First-principles data

Compound	Symmetry	Case	Theory	Remark	Result
isolated neutral P–Bi atom pair	-	lowest electronic state found, spin-unrestricted	scalar-relativistic CCSD(T)	unlike r2SCAN's	number of unpaired electrons (n<sub>α</sub> − n<sub>β</sub>) at r = 0.6 Å 0.00
CCN_ads → C2_ads + N_ads on silicon-terminated TaSi<sub>2</sub>(10-12)	-	-	optB88-vdW//rev-vdW-DF2	not checked against measurements; the surface itself rearranges	ΔE<sub>rxn</sub> (species adsorbed separately) -0.38 eV
pristine C54-TiSi<sub>2</sub>(001)	-	reaction MoO2(acac)2 → MoO(acac)2* + O* (with further changes of bonds; MoO2(acac)2 = bis(acetylacetonato)dioxomolybdenum), 1.57 nm² cell	r2SCAN+rVV10	not checked against measurements; other bonds change too; the slab has a lower form	ΔE, separated reactants → adsorbed products -6.27 eV
CH<sub>3</sub>CH<sub>2</sub>O adsorbed on the Co(0001) surface	-	-	optB88-vdW//rev-vdW-DF2	the same calculation in rev-vdW-DF2 missed its lab check	formation energy relative to CH<sub>4</sub>(g), H<sub>2</sub>O(g) and H<sub>2</sub>(g) 0.62 eV
monoclinic ZrO2	P21/c	Cl on O's site next to interstitial H, charge +2, at a 3-fold site of O, C1 symmetry, local vibrational mode: the highest of 2, mainly a stretch of O-H	r2SCAN meta-GGA	-	change in harmonic wavenumber upon deuteration at the defect's H site -973.7 cm^-1; ratio of harmonic wavenumbers before and after replacing the H atom in the defect with deuterium 1.376; harmonic isotopic shift on replacing ¹⁶O with ¹⁸O at a site 0.97 Å from the defect's H -11.0 cm^-1
gaseous SiFBr3	-	name: tribromofluorosilane	PBE0-D3(BJ)//ωB97X-D3(BJ)	not checked against measurements	EA_adiab 1.18 eV; negative-ion vertical detachment energy 2.91 eV
CH<sub>3</sub>CHCH<sub>3</sub>_ads → CH<sub>3</sub>CHCH<sub>2</sub>_ads + H_ads on aluminum-terminated Al<sub>3</sub>Ti(110)	-	-	harmonic transition-state theory on r2SCAN+rVV10//rev-vdW-DF2	the same calculation in rev-vdW-DF2 missed its lab check on barriers	log₁₀ of the forward rate constant k<sub>f</sub> (s⁻¹) at 200 °C 0.6; log₁₀ of the forward rate constant k<sub>f</sub> (s⁻¹) at 300 °C 2.8; log₁₀ of the forward rate constant k<sub>f</sub> (s⁻¹) at 400 °C 4.3; log₁₀(k_−1/s⁻¹), reverse step, per site with θ = 1 for each reacting adsorbate, T = 300 °C 7.1
4H-SiC	P6<sub>3</sub>mc, hexagonal	Cu<sub>Si</sub>, 4H polytype, charge +1, spin 1, on the hexagonal site of Si, about C1 symmetry, nucleus: Si with 4 C at 1.87 to 1.89 Å, 1.87 Å from the atom with the most spin	HSE06 hybrid DFT	the isotropic part lacks core polarization	²⁹Si principal hyperfine coupling constant (smallest in magnitude) 8.50 MHz; median-magnitude eigenvalue of A(²⁹Si) 9.41 MHz; largest-magnitude principal component of A(²⁹Si) 9.74 MHz
wurtzite GaN with Mg on 8.33% of the cation sites and Sn on 8.33% of the cation sites	-	stress-free, one quasi-random Ga40Mg4Sn4N48 cell	DFT-LDA	not checked against measurements	a lattice parameter 3.194 Å; lattice parameter c 5.187 Å
(CH<sub>3</sub>)<sub>3</sub>CNH adsorbed on TiN(100) exposing both N and Ti atoms	-	-	rev-vdW-DF2	-	nearest surface Ti distance from adsorbate N 1.96 Å; intramolecular C–C bond length of the adsorbed species 1.54 Å; C–N bond distance in the adsorbate 1.47 Å
a-GaZnO (Ga:Zn = 1:5)	-	O atom (bonded to 1 Ga and 3 Zn; 2.83 Å from the defect) at an O vacancy (charge 0; the missing O was bonded to 1 Ga and 2 Zn; nearest metals Ga at 1.6 Å, Zn at 1.6 Å, Zn at 1.7 Å, Zn at 3.2 Å and Ga at 3.3 Å)	LAK on r2SCAN geometries	such values missed their lab check; a learned potential made the glass	C_Q(¹⁷O) -1.53 MHz
C2H6 adsorbed on Si-terminated ZrSi2(021) (axes c < a < b)	-	-	rev-vdW-DF2	this method missed its lab check	energy of adsorption (negative = exothermic) -0.20 eV; formation energy with CH<sub>4</sub>(g) and H<sub>2</sub>(g) as reference states 0.51 eV
In-Ga-Zn oxide (amorphous, 5:1:3 metal atomic ratio)	-	O atom (bonded to 2 In and 2 Zn at 1.99 to 2.26 Å), defect-free, quenched sample 3	r2SCAN with semicore states	such values missed their lab check; a learned potential made the glass	C_Q(¹⁷O) -3.04 MHz
the reaction MoCl5* → MoCl4* + Cl* on Mo(110) precovered with 5.3 H per nm²	-	1.12 nm² cell	r2SCAN+rVV10//rev-vdW-DF2	the same calculation in rev-vdW-DF2 missed its lab check on clean surfaces' barriers; the clean surface's value is doubtful; further bonds break past the saddle	ΔE<sub>a</sub>,app (covered − clean), with gas-phase reference states -0.07 eV
bismuth-doped ZrO<sub>2</sub>, monoclinic P21/c polymorph, 18.8% cation-site substitution, 4.69% of O sites vacant as compensation	-	stress-free, one quasi-random Zr26Bi6O61 cell	r2SCAN+rVV10	-	effective coordination number (ECN) of Bi 5.6; mean bond distance of Bi to its bonded neighbours 2.273 Å; effective coordination number (ECN) of Zr 6.5; mean bond distance of Zr to its bonded neighbours 2.144 Å; effective coordination number (ECN) of O 3.3; mean bond distance of O to its bonded neighbours 2.160 Å
amorphous HfO<sub>2</sub> film surface with an areal OH density of 6.7/nm²	-	reaction O-H* + HfCp2Cl2 → O-Hf(C5H5)Cl2* + CpH (HfCp2Cl2 = dichlorobis(cyclopentadienyl)hafnium), 1.19 nm² cell, gas at 10 Pa	transition-state theory on ωB97M-V//r2SCAN+rVV10	r2SCAN+rVV10 missed its lab check on sticking probabilities; one patch of a glass that a learned potential made; with estimated vibrations	log10 of the site-normalized net reaction rate in s⁻¹ at 150 °C, with competing channels neglected 1.4; log10 of the site-normalized net reaction rate in s⁻¹ at 250 °C, with competing channels neglected 3.0; log10 of the site-normalized net reaction rate in s⁻¹ at 350 °C, with competing channels neglected 2.4; log10 of the site-normalized net reaction rate in s⁻¹ at 450 °C, with competing channels neglected 1.8
NiAl	Pm-3m	step along [011] on the Al-ended (100) surface, unreconstructed, one layer high, from the vicinal (3 -1 1) surface with terraces 6.1 Å wide, second lowest-energy edge termination in PBEsol at midway chemical potentials, whose least coordinated atom is Al with 6 neighbours, stoichiometric, for the Al atom with 6 neighbours within 2.98 Å	DFT (PBEsol)	-	displacement Δz from the ideal bulk site along the outward normal of the vicinal surface -0.15 Å; average relative bond-length change Δd/d<sub>bulk</sub> -1.5 %
a-GaZnO (Ga:Zn = 1:1)	-	Zn atom (bonded to 4 O; 3.83 Å from the defect) at an O vacancy holding one H (charge +1; as H on metal; the missing O was bonded to 3 Ga; nearest metals Ga at 1.7 Å, Ga at 2.0 Å, Ga at 2.7 Å, Zn at 3.2 Å and Zn at 3.2 Å)	HSE06 on r2SCAN geometries	such values missed their lab check; a learned potential made the glass	⁶⁷Zn quadrupolar coupling constant C_Q -25.5 MHz
monoclinic (P21/c) HfO2 with Mg on 3.12% of the cation sites and compensating vacancies on 1.56% of the O sites	-	clamped to the polar phase's (111) plane at +3% biaxial strain, in its own lowest orientation, one quasi-random Hf31MgO63 cell	r2SCAN+rVV10	not checked against measurements	energy relative to the polar orthorhombic Pca2_1 film -50.4 meV per formula unit
vacancy-compensated Y-doped Pca2₁ ZrO<sub>2</sub>, Y on 18.8% of cation sites and vacancies on 4.69% of O sites	-	stress-free, one quasi-random Zr26Y6O61 cell	r2SCAN+rVV10	the polar phase is strongly distorted; a more distorted form of the stress-free polar phase is lower	mean net Bader charge of Y 2.24 e; mean net Bader charge of Zr 2.68 e; mean net Bader charge of O -1.36 e
gas-phase reaction PH2(tBu) + NH3 → PH(tBu)(NH2) + H2	-	-	r2SCAN-D4//PBE0-D3(BJ)	not checked against measurements; the barrier from the reactants' complex may be much higher	ΔH^‡ at 298 K for one step, referenced to isolated reactants 230.9 kJ mol⁻¹
a free-standing (101) film of 5 cation layers cut from tetragonal (P42/nmc) Hf0.5Zr0.5O2	-	indexed on a 3.6 × 3.6 × 5.2 Å cell, Hf and Zr in alternate planes, with 1 × (3 O replaced by 2 N) on each face per 45 Å² cell	r2SCAN+rVV10	the same calculation in HSE06 missed its lab check; it may have no barrier to the lower form; only metastable; the k-mesh can miss a band edge	E<sub>vac</sub> − E<sub>VBM</sub>(bulk) on the side with the higher vacuum level 7.84 eV; ionization energy from the bulk VBM at the surface with the lower vacuum level 7.49 eV
stack of pseudomorphic Si on Si0.75Ge0.25(001)	-	interface 2	TASK	the same calculation in HSE06 missed its lab check	valence band offset (VBM of Si0.75Ge0.25 less that of Si) 0.13 eV
a-Al<sub>2</sub>O<sub>3</sub>/a-SiO<sub>2</sub> stack	-	Al atom (bonded to 3 O at 1.73 to 1.88 Å; 1.6 Å from the defect's centre; 1.1 Å into the amorphous Al2O3 from the interface) at an O vacancy (charge 0; 1.2 Å into the amorphous Al2O3 from the interface) in a stack	PBEsol ΔSCF on HSE06 geometries	atoms' shifts narrowly missed their lab check; one small model of the interface; the frozen core made Al's shifts 12% off in test molecules	Al 2p BE shift (reference: mean peak position inside the amorphous Al<sub>2</sub>O<sub>3</sub>, defect absent) -0.84 eV; Al 2p initial-state shift with respect to the average binding energy in the interior of the amorphous Al<sub>2</sub>O<sub>3</sub> without the defect -0.29 eV; total minus initial-state Al 2p BE shift, both measured from the mean line inside the amorphous Al<sub>2</sub>O<sub>3</sub> with the defect absent -0.55 eV
Si	Fd-3m, cubic	substitutional C on the Si site at the 90° Shockley partial dislocation, Burgers vector 1/6⟨112⟩, line along ⟨110⟩, glide plane (111), core structure: glide set, with the single-period reconstruction, one defect per 15.4 Å of line	HSE06 on r2SCAN geometries	not checked against measurements	most stable charge state at the dislocation core with the Fermi level at mid-gap 0.00 e; equilibrium charge state q in the bulk for E<sub>F</sub> = E<sub>VBM</sub> + E<sub>g</sub>/2 0.00 e
Nb(N(CH<sub>3</sub>)<sub>2</sub>)3 → Nb(N(CH<sub>3</sub>)<sub>2</sub>)2 + N(CH<sub>3</sub>)<sub>2</sub> (all species adsorbed, NbSi<sub>2</sub>(10-12), Si termination)	-	-	RPBE//rev-vdW-DF2	this method puts whole depositions too far uphill	ΔE<sub>rxn</sub> (species adsorbed separately) -0.35 eV
the gas-phase dissociative ionization e⁻ + SiF3(NMe2) → SiF3 + NMe2⁺ + 2 e⁻	-	-	PBE0-D3(BJ)//ωB97X-D3(BJ)	not checked against measurements; a ground state's spin is unsure; the ion is taken intact, though it has a lower isomer	E<sub>th</sub> (thermochemical, 0 K) 13.00 eV
the gas-phase dissociative ionization e⁻ + SiCl2(NCO) → SiCl(NCO)⁺ + Cl + 2 e⁻	-	-	CCSD(T)//ωB97X-D3(BJ)	not checked against measurements	E<sub>th</sub> (thermochemical, 0 K) 12.19 eV
Cl atom loss from gas-phase IrCl(CO)⁻ to give Ir(CO)⁻	-	-	ωB97M-V//ωB97X-D3(BJ)	not checked against measurements; unsure, as CCSD(T) disagrees; includes a large, rough spin-orbit shift	ΔE<sub>diss</sub>(0 K) 5.76 eV
single Ag atom on unsupported 1H-phase WS<sub>2</sub> monolayer with a W vacancy and three of the S atoms bonded to it also missing, cut from the upper face	-	where it lands from below	r2SCAN+rVV10	-	atoms-in-molecules (AIM) charge on Ag 0.22 e; Hirshfeld moment on Ag 0.02 Bohr magnetons; total magnetic moment 1 Bohr magnetons; shortest silver–sulfur distance 2.67 Å; shortest silver–tungsten distance 2.78 Å
reaction Rh(EtCp)(chd)(g) + 9/4 CH3OH(g) → Rh(s) + 13/2 C2H4(g) + 9/4 CO(g)	-	chd: 1,3-cyclohexadiene	ωB97M-V with measured sublimation enthalpies	this method missed its lab check	reaction enthalpy ΔH at T = 298 K 3.46 eV
wurtzite AlN with Lu on 8.33% of the cation sites	-	stress-free, one quasi-random Al44Lu4N48 cell, uniform polarization reversal through the layered hexagonal structure	HSE06 on r2SCAN+rVV10 geometries	-	calculated E<sub>gap</sub> (at the transition state) 4.2 eV